DFT results

Crystal & Space group & Case & Method & Remark & Result \\
\hline
alpha-tin(II) oxide & - & defect pair of an interstitial hydrogen atom and fluorine at the oxygen position, charge +2, C1 symmetry, local vibrational mode: the 3rd highest of 3, a bend or wag of H across its bond to O & r²SCAN & - & harmonic frequency shift on replacing the defect's hydrogen with deuterium -214.8 cm⁻¹; ratio of harmonic wavenumbers before and after replacing the H atom in the defect with deuterium 1.365; change in harmonic vibrational frequency on ¹⁸O labelling of one ¹⁶O lying 0.98 Å from the H of the defect -1.6 cm⁻¹ \\
gallium mononitride & - & defect pair of magnesium at the gallium position and lithium at the gallium position, charge -1, C1 but nearly Cs symmetry, local vibrational mode: the 5th highest of 5, in a phonon gap & r²SCAN & its lab check passed, but had no case like this; a nearby empty level may soften the modes too much & harmonic isotope shift for ⁷Li → ⁶Li substitution at the defect Li site 12.9 cm⁻¹ \\
polar orthorhombic hafnium(IV) oxide & #29 & nitrogen at the oxygen position, charge +3, at a 3-fold site of O, C1 symmetry, local vibrational mode: the 2nd highest of 2, an asymmetric O-N-Hf stretch & r²SCAN & its lab check passed, but had no case like this; may lie within the host's longitudinal optical band & harmonic ¹⁴N → ¹⁵N isotope shift for the defect N atom -16.5 cm⁻¹; change in harmonic vibrational frequency on ¹⁸O labelling of one ¹⁶O lying 1.46 Å from the N of the defect -12.1 cm⁻¹ \\
zinc monoxide & - & defect pair of sulfur at the oxygen position and sodium at the zinc position, charge +3, C1 but nearly Cs symmetry, local vibrational mode: the 5th highest of 6 found about its light atoms, in a phonon gap & r²SCAN & its lab check passed, but had no case like this; further local modes may be missing & harmonic isotope shift for ³²S → ³⁴S at the S atom of the defect -1.3 cm⁻¹ \\
rhombohedral LaAlO3 & R-3c & F on O's site next to interstitial H, charge 0, C1 symmetry, local vibrational mode: the highest of 3 & r²SCAN & - & harmonic frequency shift on replacing the defect's hydrogen with deuterium -415.0 cm⁻¹; ratio of harmonic wavenumbers before and after replacing the H atom in the defect with deuterium 1.397 \\
C-type yttrium sesquioxide & - & defect pair of silicon at the yttrium position and nitrogen at the oxygen position, charge +1, C1 symmetry, local vibrational mode: the highest of 5, shared by the defect's Si and N & r²SCAN & its lab check passed, but had no case like this & change in harmonic wavenumber when the defect's silicon-28 atom is replaced by silicon-30 -10.7 cm⁻¹; harmonic ¹⁴N → ¹⁵N isotope shift for the defect N atom -1.8 cm⁻¹ \\
α-quartz GeO2 & P3121 & Si on Ge's site next to Si on Ge's site, charge 0, C1 symmetry, local vibrational mode: the 7th highest of 16, shared by the defect's Si and Si, in a phonon gap & r²SCAN & its lab check passed, but had no case like this & isotopic shift of the harmonic frequency on replacing both ²⁸Si atoms of the defect with ³⁰Si -15.8 cm⁻¹; change in harmonic vibrational frequency on ¹⁸O labelling of one ¹⁶O lying 1.62 Å from the Si of the defect -6.4 cm⁻¹ \\
gallium monoarsenide & - & defect pair of an interstitial hydrogen atom and a gallium-on-arsenic antisite, charge -1, Cs symmetry, local vibrational mode: the highest of 3, an asymmetric Ga-H-Ga stretch & r²SCAN & the cell may be too small; rough, as the stretch pulls hard on its neighbours & harmonic frequency shift on replacing the defect's hydrogen with deuterium -550.3 cm⁻¹; ratio of harmonic wavenumbers before and after replacing the H atom in the defect with deuterium 1.409 \\
3C-SiC & F-43m & B on Si's site next to interstitial H, 3C polytype, charge 0, C3v symmetry, local vibrational mode: the 2nd highest of 2, in a phonon gap & r²SCAN & its lab check passed, but had no case like this & isotopic shift Δν in the harmonic approximation (¹⁰B relative to ¹¹B at the B atom of the defect) 4.1 cm⁻¹ \\
indium gallium zinc oxide & #10 & defect pair of a vacancy on the indium sublattice and nitrogen at the oxygen position, Ga and Zn ordered in rows, charge +1, C1 symmetry, local vibrational mode: the 3rd highest of 3 found about its light atoms, mostly of atoms other than the defect's N & r²SCAN & its lab check passed, but had no case like this; the defect has a further local mode, which wasn't calculated; may lie within the host's longitudinal optical band & harmonic ¹⁴N → ¹⁵N isotope shift for the defect N atom -1.3 cm⁻¹ \\
aluminium arsenide & - & defect pair of oxygen at the arsenic position and beryllium at the aluminum position, charge 0, C3v symmetry, local vibrational mode: the 7th highest of 7, 2-fold degenerate, in a phonon gap & r²SCAN & its lab check passed, but had no case like this & ν_harm(¹⁸O) − ν_harm(¹⁶O) for isotopic substitution of the defect O -2.0 cm⁻¹ \\
2H-WSe2 & P63/mmc & N on Se's site next to N on Se's site, 2H polytype, at the measured lattice, charge 0, Cs symmetry, local vibrational mode: the 6th highest of 8 & r²SCAN & - & ¹⁴N → ¹⁵N isotope shift of the harmonic frequency with both defect N atoms substituted -17.4 cm⁻¹ \\